Calculated properties

r2SCAN+U gives CuTiO2 in C2/m a maximum atomic magnetic moment μ_max of 0.70 Bohr magnetons, a net magnetization of 0.00 T and a min(E_non-FM) − EFM of -14 meV per magnetic atom.